DFT results

RS-DDH run on ScAl3N4 (space group P-43m) finished: calculated band gap = 4.7 eV
HSE12s+SOC run on SnTiSe4 (space group C2) finished: calculated band gap = 0.0 eV